{"compound": "bare a-InGaZnO4", "system": "Cl atom (bonded to Cl, and to O of the surface) of intact adsorbed Cl2, surface coverage 0.86 nm⁻²", "method": "r2SCAN+rVV10", "remark": "one small patch, and a learned potential made the glass; partly dissociated, with a bond stretched by over 18%; at best metastable, as a reacted form is lower", "bond length Cl-Cl [Å]": 2.37, "bond length Cl-O (to the surface) [Å]": 1.96, "height above the adsorbate-free surface's top heavy atom [Å]": 0.4}